Computed values

| Crystal | Symmetry | Method | Remark | Result | experimental value |
|---|---|---|---|---|---|
| Mn6SiB2 | Immm | r2SCAN | - | formation energy -0.24 eV/atom | - |
| W3C2 | #193 | r2SCAN | - | calculated band gap 0.00 eV | - |
| NaLi2Ni(CO3)(PO4) | P21 | r2SCAN+U | - | volume 10.4 Å³/atom | - |
| Ca7B2 | #176 | r2SCAN | - | volume 35.2 Å³/atom | - |
| HfTiMnNiSi2 | #11 | r2SCAN+rVV10 | - | bulk modulus 160 GPa | - |
| ErCrCoSi2 | #129 | r2SCAN | - | density 7.17 g/cm³; energy above competing phases 72 meV/atom; states at Fermi level 0.54 per eV per atom | - |
| Mo2Re2H3 | #55 | r2SCAN | - | bulk modulus 321 GPa | - |
| (100)-oriented Mn2Co4SiAs surface | #11 | r2SCAN | - | surface energy 1.26 J/m2 | - |
| MnAlO2(BO3) | #2 | r2SCAN+U | the magnetic order is undecided | largest atomic moment 2.54 μB; magnetisation 0.00 T; lead of parallel spins over the best other order -20 meV per magnetic atom | - |
| ZrV2S5 | #12 | r2SCAN+rVV10 | - | magnetic moment 0.00 μB/atom | - |
| Hg2ZnS3 | #9 | r2SCAN+rVV10 | - | formation energy -0.45 eV/atom | - |
| Mo3Co4ZnGe4 | #121 | HSE06 | - | calculated band gap 0.63 eV | - |
| Na4Li7Cu3SnTe9 | #20 | r2SCAN | - | bulk modulus 27 GPa | - |
| ScNbMo2 | #225 | r2SCAN | the magnetic order is undecided | magnetic moment 0.12 μB/atom | - |
| Ag2VO(SO4)2 | #9 | r2SCAN+U+rVV10 | - | formation energy -1.44 eV/atom | - |
| MnO | #205 | r2SCAN+U | - | shear modulus 37 GPa; Young's modulus 101 GPa | MnO (cubic, Fm-3m): shear modulus 66 GPa (polycrystal, 293 K), Young's modulus 173 GPa (polycrystal, 293 K, isotropic average from single-crystal data) |
| ReB | Cmcm | r2SCAN | - | shear modulus 125 GPa; Young's modulus 336 GPa | - |
| Cu2RuO5 | #4 | r2SCAN | - | volume 10.6 Å³/atom | - |
| Zn2InPTe2 | #44 | HSE06 | - | calculated band gap 1.81 eV | - |
| Cu2Be7O9 | #117 | r2SCAN+U | - | largest atomic moment 0.64 μB; magnetisation 0.00 T; lead of parallel spins over the best other order -36 meV per magnetic atom | - |
| ZnCr4N5 | #87 | r2SCAN | - | shear modulus 160 GPa; Young's modulus 397 GPa | - |
| KAl2SbO6 | #10 | r2SCAN | - | formation energy -2.48 eV/atom | - |
| Cs2ErInBr6 | #225 | HSE06 under pressure (with r2SCAN+rVV10's cells and pressures) | 4f levels left out | least direct HSE06 gap's slope with the logarithm of the volume 5.45 eV | - |
| Cs2TlNiICl5 | #139 | r2SCAN+rVV10 | - | density 4.57 g/cm³; cohesive energy 3.16 eV/atom | - |
| Sr2AlIrS5 | #13 | r2SCAN | - | formation energy -1.53 eV/atom | - |
| (10-10)-oriented Pd7B3 surface | #186 | r2SCAN | - | surface energy 1.60 J/m2 | - |
| Ru3Pt3Ga | R-3m | r2SCAN | - | magnetic moment 0.00 μB/atom | - |
| CaCuSnS2 | #129 | r2SCAN | - | volume 21.4 Å³/atom | - |
| Al2SiO5 | Pbam | r2SCAN | - | bulk modulus 179 GPa | Al2SiO5 (phase not stated): bulk modulus 156 GPa |
| Al3NbO6 | #2 | r2SCAN | - | calculated band gap 0.65 eV | - |
| FeSi | #12 | r2SCAN | - | formation energy -0.16 eV/atom | FeSi (P213): formation enthalpy -80.33 kJ/mol (298 K) |
| Mn2HfWO6 | P1 | r2SCAN+U | - | density 7.87 g/cm³; energy above competing phases 84 meV/atom | - |